Calculated properties

crystal; space group; method; min. optical phonon freq. at Γ (imag. as negative) [cm⁻¹]
NbTaAg2O6; P4/mmm, tetragonal; DFT-PBE; -170.3